| Formula | Case | Method | Remark | Quadrupole coupling C_Q of ¹⁷O [MHz] |
|---|---|---|---|---|
| underdense amorphous InGaZnO₄ of density 4.75 g/cm³ | O atom (bonded to 2 In and 1 Ga; 3.88 Å from the defect) at an O vacancy holding one H (charge +1; as H on metal; the missing O was bonded to 2 In and 1 Ga; nearest metals Ga at 1.9 Å, In at 2.4 Å, In at 2.9 Å, Zn at 3.3 Å and Zn at 4.0 Å) | HSE06 on r²SCAN geometries | such values missed their lab check; a learned potential made the glass | 3.28 |